First-principles data

Crystal; Space group; Method; Result
BiSnIrO6; P-31c, #163; DFT-r2SCAN; "plasma frequency 1.28 eV; rms Fermi velocity 1.53 ×10⁵ m/s; resistivity times mean free path 50.7 ×10⁻¹⁶ Ω m²; spin polarisation of current -96 %"
La2Pd4GaP3; P-4m2, #115; DFT-r2SCAN; "plasma frequency 3.98 eV; rms Fermi velocity 5.32 ×10⁵ m/s; resistivity times mean free path 17.2 ×10⁻¹⁶ Ω m²; lowest plasma frequency 3.19 eV; highest plasma frequency 4.32 eV; resistivity times mean free path along best axis 14.7 ×10⁻¹⁶ Ω m²"